crystal	case	method	remark	nearest-neighbour distance of C [Å]	carbon coordination number
excess carbon atom in a-Al₆₀Ti₄₀	mean over cells, at the most stable site	r2SCAN	a learned potential made the glass	2.02	6